DFT results

formula	symmetry	functional	adsorption energy of H2O by HSE06+D4 [eV]	adsorption energy of NH3 by HSE06+D4 [eV]	adsorption energy of H2O less that of NH3 by HSE06+D4 [eV]
CaCoZr2O6(0001) slab	R-3	the study of adsorption in HSE06+D4 (starting from r²SCAN's structures)	-0.56	-1.03	0.47